Simulation summary

| compound | case | method | remark | result |
|---|---|---|---|---|
| Ge(100)-(2×1), with one H on each dimer atom | etch step (*Ge)2(*GeH)GeH + H2O(g) + H2O(g) → (*Ge)2GeH(OH) + *GeH2 + H2O(g) (H2O breaking the Ge-Ge dimer bond, with a second H2O as the proton's relay), 1.28 nm² cell | r2SCAN+rVV10 | not checked against measurements | co-adsorption energy of both molecules before reaction (negative if bound) -0.68 eV |
| Si(110), with one H on each top Si atom | etch step (*Si)(*SiH)Si(OH)2 + H2O(g) + NH3(g) → (*SiH)Si(OH)3 + *SiH + NH3(g) (H2O breaking the Si-Si back bond, with NH3 as the proton's relay; once the site has reacted with 1 H2O), 1.25 nm² cell | rev-vdW-DF2//r2SCAN+rVV10 | not checked against measurements | co-adsorption energy of both molecules before reaction (negative if bound) -1.00 eV; reaction energy (from the separated reactants to the separated products) -1.44 eV; reaction energy (from the separated reactants to the separated products, at the best site found) -1.50 eV; reaction energy (from the separated reactants to the adsorbed products, before desorption) -1.56 eV; desorption energy of the gaseous product 0.12 eV |
| SiO2(101) (α-cristobalite, 4.9 single silanols/nm²) | reaction O-H* + GeCl4 + NMe3 → O-GeCl3* + NMe3·HCl (first ligand exchange), cell area 1.63 nm² | rev-vdW-DF2//r2SCAN+rVV10 | not checked against measurements | co-adsorption energy of both molecules before reaction (negative if bound) -1.35 eV; reaction energy (from the separated reactants to the separated products) -0.45 eV; reaction energy (from the separated reactants to the separated products, at the best site found) -0.67 eV; reaction energy (from the separated reactants to the adsorbed products, before desorption) -1.63 eV; desorption energy of the gaseous product 1.18 eV |
| a-Si3N4 slab carrying 4.3 F and 4.3 NH per nm² of surface | etch step (*N)2(*NH)SiF + HF(g) + H2O(g) → (*N)2SiF2···*NH2 + H2O(g) (HF adding across the Si-N back bond (to *NH), with H2O as the proton's relay), Si bound before reaction to one F (1.59 Å) and three N (1.69, 1.80 and 1.84 Å), 1.16 nm² in-plane cell | r2SCAN+rVV10 | not checked against measurements; one patch of a glass that a learned potential made; one site of one small amorphous model; the surface is metastable, as it has a lower form | co-adsorption energy of both molecules before reaction (negative if bound) -1.34 eV |
| diamond(100)-(2×1), with one H on each dimer atom | etch step (*C)2(*CH)CH + HF(g) + HF(g) → (*C)2(*CH)CF + HF(g) + H2(g) (HF replacing H, with a second HF as the proton's relay), 1.01 nm² cell | HSE06-D3(BJ)//r2SCAN+rVV10 with a ωB97M-V cluster correction | not checked against measurements | co-adsorption energy of both molecules before reaction (negative if bound) -0.45 eV; reaction energy (from the separated reactants to the separated products) 0.74 eV; reaction energy (from the separated reactants to the adsorbed products, before desorption) 0.35 eV; desorption energy of both gaseous products 0.39 eV |